the reaction Al(EtCp)Cl* → AlCl* + (EtCp)* on Al/Ni-terminated NiAl(110) was studied in rev-vdW-DF2 (remark: this method puts whole depositions too far uphill), where its reaction energy relative to isolated adsorbed species, without coadsorbate interactions equals 0.27 eV.
Within a collision-limit estimate on ωB97M(2)//PBE0-D3(BJ), the gas-phase reaction MoCl5(NCMe) → MoCl5 + MeCN (NCMe: acetonitrile) (remark: not checked against measurements) is found to have a log10 of the upper limit to the high-pressure-limit rate constant (s⁻¹) at 200 °C of 10.6, a log10 of the upper limit to the high-pressure-limit rate constant (s⁻¹) at 300 °C of 11.9 and a log10 of the upper limit to the high-pressure-limit rate constant (s⁻¹) at 400 °C of 12.7.
Within ωB97M-V//ωB97X-D3(BJ), the gas-phase dissociation MeCp⁻ → C5H4 (SMILES [C]1C=CC=C1) + CH3⁻ (parent molecule: methylcyclopentadienyl radical) (remark: not checked against measurements) is found to have a 0 K dissociation energy of 6.09 eV.
Si–O bond cleavage in Si(OH)3-OB(OH)2 (a borosilicate glass cluster model) by OH⁻ in aqueous solution (associative pathway, 3 additional explicit waters, etchant concentration 1 mol/L) was studied in DLPNO-CCSD(T)/CBS//B3LYP-D4 plus ωB97M-V/SMD solvation (remark: this method missed its lab check), where its G(reactant complex) − G(separated reactants) at 25 °C equals -27.3 kJ/mol, its ΔG_TS1 referenced to the separate reactants (Si–O bond making and H transfer, T = 25 °C) equals 32.4 kJ/mol, its ΔGIM relative to the sum of the isolated reactants (adduct intermediate, T = 25 °C) equals 0.0 kJ/mol, its ΔG‡(TS2) with respect to the separated reactants for Si–O bond scission at 25 °C equals 17.0 kJ/mol and its Gibbs energy ΔG of the post-reactive complex relative to the reactants at infinite separation (25 °C) equals -29.6 kJ/mol.
Within RPBE//rev-vdW-DF2, the conversion of an adsorbed C6 ring into an adsorbed C6 chain on the Al termination of RuAl(100) (chain-C6: a chain of bare carbon atoms, ring-C6: a ring of bare carbon atoms) is found to have an activation barrier relative to the adsorbed reactant of 0.22 eV.
Within HISS, an O vacancy with added SH near the interface of amorphous Al2O3 on amorphous InGaZnO4 (0.6 Å into the amorphous Al2O3 from interface 1) (remark: one site in one model; a lower structure may be missing; the passivant doesn't stay bonded at the defect; not checked against measurements) is found to have a passivation reaction energy (negative if exothermic) exchanging atoms with orthorhombic S8 and H2 molecules (Fermi level at mid-gap of amorphous InGaZnO4) of 0.82 eV and a reaction energy of passivation by H2S with release of 1/2 H2, Fermi level at midgap of amorphous InGaZnO4 (negative = exothermic) of 1.31 eV.
Zr2Al3 [Fdd2, no. 43] (r2SCAN-optimized geometry with lattice parameters c < a < b) was studied in r2SCAN, where its areal ballistic conductance for transport normal to the (001) plane equals 0.480 ×10¹⁵ S/m², its areal ballistic conductance for transport normal to the (100) plane equals 0.357 ×10¹⁵ S/m², its areal ballistic conductance for transport normal to the (010) plane equals 0.302 ×10¹⁵ S/m², its areal ballistic conductance for transport normal to the (110) plane equals 0.335 ×10¹⁵ S/m², its areal ballistic conductance for transport normal to the (101) plane equals 0.442 ×10¹⁵ S/m² and its areal ballistic conductance for transport normal to the (011) plane equals 0.457 ×10¹⁵ S/m².
Within rev-vdW-DF2, the reaction SiF* + H* → HF* + Si* on Si-terminated TaSi2(10-12) (remark: this method missed its lab check) is found to have a transition-state energy relative to the separately adsorbed reactants of 2.12 eV.
the aqueous reaction CH3C(O)OOH + H16Si10 (SMILES [SiH2]1[SiH]2[SiH2][SiH]3[SiH2][SiH]1[SiH2][SiH]([SiH2]2)[SiH2]3) → CH3COOH + H16OSi10 (SMILES O[SiH]1[SiH]2[SiH2][SiH]3[SiH2][SiH]([SiH2]2)[SiH2][SiH]1[SiH2]3) (undissociated solutes at 1 mol L⁻¹ in pure water, no explicit solvent molecules) was studied in ωB97M-V/SMD//B3LYP-D4 (remark: checked against only a few measurements), where its ΔG_rxn at 25 °C equals -404.9 kJ/mol and its ΔE_rxn (electronic) equals -414.1 kJ/mol.
Within ωB97M-V//ωB97X-D3(BJ), gaseous AlMe2(NiPr2) (name: (diisopropylamido)dimethylaluminium) is found to have an energy of the optimised cation relative to the vertically ionised molecule of -0.58 eV.
Within r²SCAN+rVV10, a free-standing (001) film of 5 cation layers cut from rutile (P42/mnm) TiO2 (bare) (remark: not checked against measurements) is found to have a surface energy per unit area (mean of both faces) of 2.06 J m⁻² and an absolute difference in E_vac between the top and bottom surfaces of 0.00 eV.
the second transition state in the aqueous cleavage of the Si-N bond of SiF3-NHSiH3 (a cluster model of silicon nitride) by two HF (3 further explicit waters, etchant at 1 mol/L, its parts already together, associative path; at this point: H transfer) was studied in B3LYP-D4/C-PCM, where its Si–N_LG distance (LG: leaving group) equals 1.778 Å and its modulus of the imaginary frequency ωi equals 301 cm-1.
[Ta(H2P2O7)(OH)3(H2O)] dissolved in water (distorted octahedral, singlet, ligand bound by 2 phosphoryl O, protonated at phosphoryl O ×2; ligand, in any protonation state: pyrophosphate) was studied in ωB97M-V/SMD//B3LYP-D4 with no outer waters, where its lowest Wiberg bond order from Ta to the ligand's phosphoryl O equals 0.53, its highest Wiberg bond order from Ta to the ligand's phosphoryl O equals 0.55, its minimum tantalum–hydroxide Wiberg bond index equals 0.99, its highest Wiberg bond index (WBI) between Ta and a hydroxide ligand equals 1.01 and its WBI for the Ta–O_water bond equals 0.34.
Within transition-state theory on r²SCAN+rVV10, one He atom in non-crystalline SiCN hydrogenated to 39 at.% H (cell formula Si36N22C28H54) (in the ring of 12 Si, 5 C and 7 N atoms forming one cell's bottleneck, centered 1.76 Å from the closest atom of the undeformed glass, with a closest contact of 1.93 Å between He and H) (remark: not checked against measurements; the glass is a bond-switching model; uncertain by an order of magnitude or more; a real film may be far more permeable) is found to have a log10(P in mol/m/s/Pa) for the given cell, dilute-gas regime, 25 °C of -20.6, a log10(P in mol/m/s/Pa) for the given cell, dilute-gas regime, 200 °C of -17.8 and a log10(P in mol/m/s/Pa) for the given cell, dilute-gas regime, 400 °C of -16.4.
Within HSE06 ΔSCF on r²SCAN+rVV10 geometries, a surface Al atom (bonded to 3 O, and to N of the adsorbate; 0.3 Å above the adsorbate-free surface's top heavy atom) beside intact adsorbed NH3 on pristine (0001) facet of α-phase Al2O3 (coverage 0.73 × 10¹⁴ cm⁻²) (remark: its calibration, in a metal, may not carry over) is found to have a BE(Al 2p3/2) relative to E_vac of the surface prior to adsorption (single-line experimental calibration) of 78.36 eV.
Within PBEsol, the H interstitial at the NiSi2(111)/3C-SiC(111) coincidence interface with both sides Si-terminated (one solute per 1.13 nm² of interface, lattice-matched at 9:13 surface cells with a 13.9° twist, mismatch strain of 2.9% and 2.9% taken up by SiC) (remark: the same calculation in r2SCAN missed its lab check; an idealized interface, with no sites tried inside the SiC; the conductor would break within itself first; includes a transfer of charge that parted faces wouldn't have) is found to have a change in ideal work of separation per segregant atom, Rice-Wang thermodynamic model, segregant on the SiC fracture surface (negative if embrittling) of -1.73 eV.
Within ωB97M-V//r²SCAN+rVV10, the reaction Ru(chd)(CO)3 → RuC9H8O3(NH2)* (in which the surface's Si-N bond parts, with what it took from the surface in brackets; Ru(chd)(CO)3 = tricarbonyl(1,3-cyclohexadiene)ruthenium) at a full inhibitor layer of acetylacetone (enol) (bound by Hacac + NH2* → C5H7O2* + NH3; 3.4 per nm²), less one molecule per cell, on amorphous Si3N4 with 4.3×10¹⁴ cm⁻² NH2 and 4.3×10¹⁴ cm⁻² NH (in-plane cell area 1.16 nm²) (remark: not checked against measurements; a lower path may exist; its edge-sharing tetrahedra may be unusually reactive; one patch of a glass that a learned potential made; the slab has a lower form) is found to have an ETS relative to the separated reactants of 1.02 eV, an ETS − EIS, with the adsorbed state as initial state (IS) of 1.88 eV and an ETS(inhibited) − ETS(uninhibited), each at its best site of 0.05 eV.
gaseous CH3I (name: iodomethane) was studied in binary-encounter-Bethe (BEB) theory on Hartree-Fock orbitals with an ωB97M-V threshold (remark: not checked against measurements), where its σ_ion (total, electron impact, 70 eV) equals 8.57 Å², its σ_ion (total, electron impact, 100 eV) equals 7.92 Å², its σ_ion (total, electron impact, 200 eV) equals 5.85 Å², its σ_ion (total, electron impact, 500 eV) equals 3.25 Å² and its σ_ion (total, electron impact, 1000 eV) equals 1.93 Å².
The reaction Hf(NMe2)4 → C8H23HfN4* + H* (by C-H scission; Hf(NMe2)4 = tetrakis(dimethylamido)hafnium) at a full inhibitor layer of iodoethane (bound by EtI → C2H5* + I*; 2.7 per nm²) on Cu (111), bare (in-plane cell area 1.48 nm²) was studied in rev-vdW-DF2//r²SCAN+rVV10 (remark: not checked against measurements; a product has no bond to the surface, and might desorb; the inhibitors move aside, over an unknown barrier), where its reaction energy to the adsorbed products, relative to the separated reactants equals 0.17 eV.
Randomly placed Ca atoms on Si sites in calcium disilicide [R-3m, no. 166] (9% of Si sites, equivalent to 6.1 per 100 total lattice sites) was studied in PBEsol (remark: the lattice partly rebuilt itself on relaxing; a cell changed shape, which a film might not allow), where its r.m.s. atomic displacement √⟨u²⟩ relative to the lattice sites equals 0.58 Å and its largest principal strain against the perfect crystal at equal volume (in any cell, uncertain by up to 2 points) equals 3.5 %.
Within PBE0-D3(BJ)//ωB97X-D3(BJ), the electron-attachment-induced fragmentation of vapor-phase InCl2Br into InCl2⁻ and neutral Br (remark: not checked against measurements) is found to have a thermodynamic threshold (T = 0 K) of -0.08 eV.
Within PBEsol (partly with r²SCAN force constants) + T-matrix and Boltzmann transport, B on As's site in zinc-blende InAs [F-43m] (charge -2, no free-carrier scattering, 1e20 defects/cm³) (remark: the same calculation in r2SCAN missed its lab check on dopants that give free carriers; the defect's scattering is probably a little low; the host's gap nearly or wholly closes in this functional) is found to have a κph at T = 200 K of 23.0 W m⁻¹ K⁻¹, a κph at T = 400 K of 11.2 W m⁻¹ K⁻¹ and a κph at T = 600 K of 7.14 W m⁻¹ K⁻¹.
the La adatom on Si-terminated ThSi2-type LaSi2(112) (ideal cut, lowest-energy termination) was studied in PBEsol + transition-state theory with r²SCAN vibrations (remark: the same calculation in r2SCAN missed its lab check on pure metals' adatoms; this ideal face wouldn't be stable in equilibrium), where its log10 of the defect diffusivity perpendicular to [-110] in cm²/s at 300 °C equals -11.5, its decimal logarithm of the thickness-weighted surface mass diffusivity δD in cm³/s at 100 °C, across [-110], in the stoichiometric crystal equals -65.5, its decimal logarithm of the thickness-weighted surface mass diffusivity δD in cm³/s at 300 °C, across [-110], in the stoichiometric crystal equals -45.5 and its decimal logarithm of the thickness-weighted surface mass diffusivity δD in cm³/s at 400 °C, across [-110], in the stoichiometric crystal equals -39.9.
Within transition-state theory on rev-vdW-DF2//r²SCAN+rVV10, the reaction MoCl5 → MoCl4* + Cl* at a full inhibitor layer of trimethoxy(phenyl)silane (bound by SiPh(OMe)3 → SiC8H11O2* + CH3O*; 1.1 per nm²), less one molecule per cell, on bare TiN(100) (1.78 nm² cell, gas at 10 Pa) (remark: not checked against measurements; the product can fall back, so it assumes a further step that takes 1 s; with estimated vibrations) is found to have a log10 of the net turnover frequency in s⁻¹ at 250 °C, neglecting competing reactions of 2.3, a log10 of the net turnover frequency in s⁻¹ at 400 °C, neglecting competing reactions of 1.9 and a log10 of the net turnover frequency in s⁻¹ at 550 °C, neglecting competing reactions of 1.7.
Ta5B6 [Cmmm, no. 65] was studied in optB88-vdW//rev-vdW-DF2 (remark: not checked against measurements), where its E_f equals -0.74 eV atom⁻¹.
Within scalar-relativistic MP2, a pair of neutral Nb atoms in vacuum (pair energy minus the sum of the isolated-atom energies, lowest state found) (remark: not checked against measurements; far from CCSD(T), as second order isn't enough) is found to have a pair interaction energy at an interatomic distance of 1.4 Å of 16.23 eV, a pair interaction energy at an interatomic distance of 1.5 Å of 5.164 eV, a pair interaction energy at an interatomic distance of 1.6 Å of -1.645 eV, a pair interaction energy at an interatomic distance of 1.8 Å of -7.647 eV and a pair interaction energy at an interatomic distance of 2 Å of -10.12 eV.
An O atom (bonded to 4 In; 3.60 Å from the defect) at interstitial H (charge +1; as a hydroxyl; nearest metals In at 2.5 Å, In at 2.6 Å, In at 2.6 Å, In at 2.9 Å and In at 3.1 Å) in a-In–Ga–Zn–O with cation ratio In:Ga:Zn = 10:1:1 was studied in LAK on r²SCAN geometries (remark: such values missed their lab check; a learned potential made the glass), where its NQCC C_Q for ¹⁷O equals -2.66 MHz.
the gas-phase dissociative electron attachment e⁻ + InMe(NMe3) → In(NMe3)⁻ + CH3 was studied in PBE0-D3(BJ)//ωB97X-D3(BJ) (remark: not checked against measurements), where its thermodynamic threshold (T = 0 K) equals 2.05 eV.
Within HSE06, W on Si's site in 4H-SiC [P63mc] (4H polytype, charge -1, spin 3/2, on the hexagonal site of Si, about C3v symmetry, nucleus: Si with 4 C at 1.85 to 1.90 Å, 3.05 Å from the atom with the most spin, mean of 3 alike) (remark: the isotropic part lacks core polarization) is found to have a ²⁹Si principal hyperfine coupling constant (smallest in magnitude) of -22.2 MHz, an intermediate-magnitude principal value of the ²⁹Si hyperfine tensor of -23.7 MHz and a largest-magnitude principal component of A(²⁹Si) of -24.9 MHz.
the perovskite polymorph of KTaO3 ((001) film at +2% biaxial strain, space group Amm2) was studied in r²SCAN+rVV10 (remark: not checked against measurements), where its ⟨K–X⟩ bond length equals 2.840 Å, its shortest bond distance involving potassium equals 2.771 Å, its effective coordination number (ECoN) of K equals 11.9, its largest deviation of K from its ideal lattice site equals 0.09 Å, its ⟨Ta–X⟩ bond length equals 1.989 Å and its shortest bond distance involving tantalum equals 1.924 Å.
Cl replacing Ru at the coincidence heterointerface of RuAl(110) and the Ti-terminated (111) face of TiN (areal solute density 1/1.64 nm⁻², commensurate 13:21 surface cells, θ = 11.3°, ε(TiN) = 1.7%, -1.2%) was studied in r2SCAN (remark: this method missed its lab check; an idealized interface, with no sites tried inside the TiN; the conductor would break within itself first), where its change in ideal work of separation per segregant atom, Rice-Wang thermodynamic model, segregant on the RuAl fracture surface (negative if embrittling) equals -3.40 eV and its shift in the work of separation per unit interface area due to segregation, for cleavage leaving the solute on RuAl equals -0.33 J m⁻².
B2 IrAl [Pm-3m, no. 221] was studied in PBEsol (remark: not checked against measurements), where its resistivity–mean free path product, constant-λ approximation equals 22.8 ×10⁻¹⁶ Ω m².